DFT results

When the reaction Ru(tmm)(CO)* → Ru(CO)* + tmm* on Al/Ru-terminated RuAl(110) (tmm: trimethylenemethane) is calculated with r2SCAN+rVV10//rev-vdW-DF2 (remark: the same calculation in rev-vdW-DF2 missed its lab check; no saddle, and the path may rise further; the slab's lower magnetic state isn't used), the proposed-path barrier height above the adsorbed initial state is 0.76 eV. We ran optB88-vdW//rev-vdW-DF2 on the dissociation of adsorbed O2 into 2 O adatoms on Ir(211) with CH2CHCH2 preadsorbed at 1.8 nm⁻² (1.09 nm² cell) (remark: the same calculation in rev-vdW-DF2 missed its lab check on clean surfaces' barriers; no saddle was found on the path) and found that its proposed-path barrier height above the adsorbed initial state is 0.01 eV and its proposed-path peak energy vs. separately adsorbed products is 2.48 eV. When breakdown of Al(CH3)3* into Al(CH3)2* and CH3* on an Ru(0001) surface carrying a preadsorbed F layer of 11.8 atoms per nm² (1.02 nm² cell) is calculated with rev-vdW-DF2 (remark: this method missed its lab check on clean surfaces' barriers; it may split as it lands; no saddle, as the path falls straight to the products; the top lies below the separated reactants or products), the proposed-path barrier height above the adsorbed initial state is -0.10 eV. When N2O* → NO* + N* on Mo(110) precovered with 10.7 O/nm² (1.12 nm² cell) is calculated with RPBE//rev-vdW-DF2 (remark: the layer rearranges into a higher form than its reference, and a lower one may exist; an adsorbed state may be short-lived; it may split as it lands; the layer has a lower arrangement that the search missed; the barrier may be far too high, as the path may not begin at the reactant's lowest pose; the barrier may be far too high, as the top wasn't joined to the reactant; no saddle, as the path falls straight to the products), the proposed-path barrier height above the adsorbed initial state is 0.52 eV. When Si2H6* dissociation to SiH3SiH2* + H* over Si-terminated TiSi(210) (lattice constants b < c < a) is calculated with RPBE//rev-vdW-DF2 (remark: an adsorbate has partly split; the barrier may be far too high, as the path may not begin at the reactant's lowest pose; no saddle, as the path falls straight to the products), the proposed-path barrier height above the adsorbed initial state is 0.41 eV. When the decomposition of surface-bound Ni(PF3)2 to surface-bound Ni(PF3) and PF3 on aluminum-terminated NiAl(100) is calculated with RPBE//rev-vdW-DF2 (remark: the barrier may be far too high, as the top wasn't joined to the reactant; no saddle, as the path falls straight to the products), the proposed-path barrier height above the adsorbed initial state is 0.54 eV. We ran rev-vdW-DF2 on the decomposition of surface-bound Si2H6 to 2 surface-bound SiH3 fragments on silicon/titanium-terminated Ti5Si3(0001) (remark: this method missed its lab check; the program warned about an electronic state; it probably has a faster way to split; no saddle, as the path falls straight to the products; the top lies below the separated reactants or products) and found that its proposed-path barrier height above the adsorbed initial state is -0.09 eV and its maximum energy along the proposed reaction path, relative to the gas-phase reactant is -2.61 eV. We ran optB88-vdW//rev-vdW-DF2 on the reaction RhCl(CO)2* → Rh(CO)2* + Cl* on Al/Rh-terminated RhAl(110) precovered with 5.9 CH3 per nm² (1.01 nm² cell) (remark: the same calculation in rev-vdW-DF2 missed its lab check on clean surfaces' barriers; it may split as it lands; no saddle, as the path falls straight to the products; the top lies below the separated reactants or products) and found that its proposed-path barrier height above the adsorbed initial state is -0.07 eV. We ran rev-vdW-DF2 on the elementary step AlH(CH3)I* → Al(CH3)I* + H* on the Al/Cu-terminated η2-CuAl(001) surface, with cell axes ordered b < c < a (remark: this method missed its lab check; no saddle was found on the path) and found that its proposed-path barrier height above the adsorbed initial state is 0.56 eV and its maximum energy along the proposed reaction path, relative to the gas-phase reactant is -1.63 eV.